| Crystal | Symmetry | System | Theory | Remark | Ratio to the bulk's conductivity (at the same constant relaxation time) |
|---|---|---|---|---|---|
| W | Im-3m, #229 | freestanding 0.67-nm-thick (110)-oriented thin film, 3-atomic-layer slab, ordered O adsorption on the top side at a coverage of 7 × 10¹⁴ atoms/cm², conduction along [1-1-1] at 300 K | DFT (r2SCAN) | not checked against measurements | 0.548 |